{"compound": "HfB2", "space_group": "P6/mmm", "system": "La migration by the vacancy mechanism, on Hf's site, paired with a vacancy of Hf", "method": "PBEsol on r2SCAN geometries", "remark": "not checked against measurements; may not be converged with the cell's size", "solute–vacancy binding energy (positive = attractive) [eV]": -0.06}
{"compound": "Ta2AlC", "space_group": "P63/mmc", "system": "vacancy-mediated Mo diffusion, Al-site substitutional–vacancy pair, vacancy also on the Al site", "method": "PBEsol on r2SCAN geometries", "remark": "not checked against measurements", "solute–vacancy binding energy (positive = attractive) [eV]": -0.03}